First-principles data

Within HSE06 with spin-orbit coupling where it matters, over all directions, MgZnSe₂ [I4̄2d] is found to have an electron band mass of 0.18 m0. MgHgSe₂ [I4̄2d] was studied in r²SCAN, without spin-orbit coupling, over all directions, where its electron band mass equals 0.15 m0.